Calculated properties

Crystal	Symmetry	System	Method	Result
SnEu2S4	No. 55	151Eu Mössbauer spectroscopy	r2SCAN+rVV10	δIS (Eu, rel. to EuF3) -9.0 mm/s; eQV_zz(Eu) -10.75 mm/s; electric field gradient Vzz at Eu -8.55 ×10²¹ V/m²; ηQ(Eu) 0.36
Co2Ho3Ge3	No. 63	-	r2SCAN	11 component of the elastic stiffness tensor in Voigt notation 211 GPa; 12 component of the elastic stiffness tensor in Voigt notation 71.3 GPa; 13 component of the elastic stiffness tensor in Voigt notation 49.9 GPa; 22 component of the elastic stiffness tensor in Voigt notation 173 GPa; 23 component of the elastic stiffness tensor in Voigt notation 49.8 GPa; 33 component of the elastic stiffness tensor in Voigt notation 204 GPa
In2Pd2Ca	No. 129	-	r2SCAN	optical dielectric constant (real part, 633 nm) -12; imaginary part of the relative permittivity at 633 nm 10
Sn2CuAgSe4	No. 42	-	r2SCAN+rVV10	4d orbital population per Ag atom (occupied states) 9.9; centroid of the occupied Ag 4d PDOS (EF = 0) -3.82 eV; 3d orbital population per Cu atom (occupied states) 9.8; centroid of the occupied Cu 3d PDOS (EF = 0) -1.97 eV; 5s orbital population per Sn atom (occupied states) 1.6; centroid of the occupied Sn 5s PDOS (EF = 0) -7.05 eV
In(SeO3)(OH)	P-1	-	r2SCAN	m*_DOS (electrons) 2.1 m_0; effective density of states in the conduction band at room temperature 7.8e+19 cm⁻³; energy difference between the first and second conduction bands 0.23 eV; effective mass (holes) 5.7 m_0; effective hole mass for density of states calculations 4.3 m_0; valence-band effective DOS at room temperature 2.2e+20 cm⁻³
C9H12N2O	No. 4	-	r2SCAN+rVV10	2p orbital population per N atom (occupied states) 3.8; occupied N 2p band center relative to the valence band maximum -5.56 eV
TlKS4	No. 1	-	r2SCAN+rVV10	conduction-band effective mass 0.28 m_0
Tl2LiCsBr8	No. 155	-	r2SCAN+rVV10	conduction-band effective mass 0.61 m_0
AuRhY2	No. 123	-	r2SCAN	ΔHf -0.89 eV per atom
In4PdIrSc2	No. 38	-	r2SCAN	hyperbolic spectral bandwidth Δ(ħω) 0.00 eV; avg. Im ε_inter for λ from 800 to 2500 nm 34
Ni3CoSi2	No. 72	-	r2SCAN	CIELAB lightness L* 79; redness (a*) 0.00; CIELAB yellow-blue coordinate b* 4; chroma (C*ab) 4
BaSrZn4	Imm2	-	r2SCAN	CIELAB lightness L* 82; redness (a*) -1; CIELAB yellow-blue coordinate b* -1; chroma (C*ab) 1
Ga3AsTe3	No. 31	-	r2SCAN+rVV10	compression modulus 41 GPa
Al2ZnSc	No. 40	-	r2SCAN	unscreened plasma frequency 4.58 eV; rms Fermi velocity ⟨v_F²⟩^(1/2) 6.15 ×10⁵ m/s; ρ0λ product 16.0 ×10⁻¹⁶ Ω m²; minimum unscreened plasma frequency 4.44 eV; ħω_p (max) 4.65 eV; best-axis ρλ 14.6 ×10⁻¹⁶ Ω m²
NiSr2Si2	No. 12	-	r2SCAN	electric field gradient Vzz at Ni -1.83 ×10²¹ V/m²; ηQ(Ni) 0.17; Ni NQCC (absolute value) 7.18 MHz; highest nuclear quadrupole resonance frequency of nickel 3.61 MHz
Ag2Fr3F9	No. 164	-	r2SCAN	in-plane (ab) electron effective mass 3.0 m_0